Calculated properties

Compound & Case & Theory & Remark & Charge state stable throughout the band gap of amorphous InGaZnO$_4$ [e] \\
\hline
interstitial Zn near the interface of amorphous SiO2 on amorphous InGaZnO4 (model 2) & 6.6 Å into the amorphous InGaZnO4 from interface 2, bonded to 4 O at charge +2 & HISS & one site in one model; shallow levels aren't counted; includes a wider rearrangement of the stack; the defect moves or rebonds away from this site & 2 \\